Q: What does r²SCAN, from the Fermi surface give for Ba2C6(CN2) (P-3m1)?
A: The ⟨ω_p⟩ is 3.78 eV.

Task: estimate the perturbation theory (r²SCAN) result for Sn5TeS4 (Cmc21, No. 36) (temperature: 600, bands: hse06, carriers: holes, doping: 19).
Answer: high-frequency dielectric constant ε_∞ used in the AMSET calculation 11.9

Task: estimate the r²SCAN+rVV10 result for a (100) slab of KSn2Br5 (I4/mcm, No. 140).
Answer: specific surface energy 0.2 J/m²

Q: What does r²SCAN give for La4Ir6O19 (I23, No. 197)?
A: The bulk modulus K is 136 GPa.

Task: estimate the r²SCAN result for BiMg2Sc3S8 (R-3m).
Answer: modulus of elasticity in shear 28 GPa and Young's modulus of elasticity 75 GPa

Q: What does r²SCAN give for the (0001) surface of MgRhGa (P-3m1)?
A: The specific surface energy is 0.9 J/m².

Q: What does DD-r²SCANH with spin-orbit coupling give for YAlTeO6 (P312)?
A: The E_g^dir − E_g (DD-r2SCANH) is 0.28 eV.

Q: What does r²SCAN give for RhIrO4 (Cmmm)?
A: The modulus of elasticity in shear is 107 GPa and the Young's modulus of elasticity is 284 GPa.

Q: What does HSE06 give for Pd2HfS6 (P-3m1, No. 164)?
A: The calculated electronic band gap is 0.6 eV.

Q: What does r²SCAN+U give for columbite-type nickel metavanadate (Pbcn, No. 60) (remark: the magnetic order is undecided)?
A: The largest site-resolved magnetic moment is 1.67 μB, the magnetisation μ_0M is 0.26 T and the ferromagnetic stabilization energy relative to the lowest competing magnetic order is 0.2 meV per magnetic atom.

Q: What does PBEsol give for the (113) surface of LiRhCuSb (P4/nmm)?
A: The specific surface energy is 1.0 J/m².

Q: What does r²SCAN give for YRu3B2 (P6/mmm, No. 191)?
A: The density is 8.76 g cm⁻³, the formation energy with respect to competing phases is 9 meV atom⁻¹, the E_coh per atom is 6.40 eV atom⁻¹ and the electronic DOS g(E_F) is 0.60 per eV per atom.